Q: What does r²SCAN molecular dynamics give for the recoil ejection of O from the surface of fluorinated m-HfO<sub>2</sub>(-111) (18.3 F/nm²) (kick along the outward normal to the O atom, which has 4 O-Hf bonds to the surface and lies 2.94 Å below the highest atom, 1.31 nm² cell at 0 K, one trajectory after a recoil of 18.95 eV)?
A: The largest force drawing O back toward the surface is 11.63 eV/Å, the height of the O atom above its initial position when the force peaks is 1.25 Å, the trajectory angle to the surface normal upon detachment of the oxygen is 56 °, the kinetic energy of O parallel to the surface at the moment of escape is 0.59 eV, the instantaneous kinetic energy of the substrate atoms as the O breaks clear is 3.33 eV and the displacement of the most displaced slab atom as the oxygen atom clears the surface is 1.33 Å.

Q: What does rev-vdW-DF2 give for AbbA BaaB AbbA BaaB-stacked 4-layer GaSe (sites lettered from the bottom, anions in capitals) (remark: not checked against measurements; sensitive to the choice of valence shells)?
A: The interlayer binding energy E<sub>b</sub> per interface is 15.48 meV/Å².

Task: estimate the PBEsol on HSE06 geometries result for B on Ga's site next to Mn on Ga's site in wurtzite GaN (P63mc) (charge +1, spin 3/2, about C1 symmetry, nucleus: Mn with 4 N at 1.87 to 1.94 Å, part of the defect and with the most spin).
Answer: N↑ − N↓ in the atom's Voronoi cell 2.733 electrons

Q: What does r²SCAN+rVV10 give for an isolated ZnO(0001) slab of 6 cation planes built from the P6_3mc wurtzite phase (2×2 cell, with 4 × (Cl⁻ added on the positive face and H⁺ added on the negative face) per 36 Å² cell) (remark: not checked against measurements)?
A: The interlayer separation Δz between cation planes 1 and 2 (plane 1 at the positive polar surface) is 2.632 Å, the interlayer separation Δz between cation planes 2 and 3 (plane 1 at the positive polar surface) is 2.606 Å, the interlayer separation Δz between cation planes 3 and 4 (plane 1 at the positive polar surface) is 2.607 Å, the interlayer separation Δz between cation planes 4 and 5 (plane 1 at the positive polar surface) is 2.609 Å and the interlayer separation Δz between cation planes 5 and 6 (plane 1 at the positive polar surface) is 2.602 Å.